DFT results

Measurements on ZrTi2O6 (Pbcn) find a density of 4.77 g/cm³ (srilankite). We ran DFT-r2SCAN on ZrTi2O6 (Pbcn) and found that its volumetric mass density is 4.95 g/cm3, its signed distance to the hull of all other phases (positive above) is 0 meV per atom and its E_coh is 7.03 eV atom⁻¹.